First-principles data

[r2SCAN+SOC] AgCuZn2 (I-4m2), (100) slab, 9.3 Å thick film: surface energy γ = 1.26 J m⁻²
[HSE06 hybrid DFT] MgYAl (P6_3/mmc), (10-10) slab, 17.4 Å thick film (remark: doubtful: it includes the strain energy of another functional's geometry): surface energy γ = 1.51 J m⁻²
[DFT (PBEsol)] WCo (R-3m), (11-20) slab, 5.4 Å thick film: surface energy γ = 2.81 J m⁻²
[HSE06 hybrid DFT] Rb2Hg2SnI4 (I4/mmm), (101) slab, 18.8 Å thick film: surface energy γ = 0.06 J m⁻²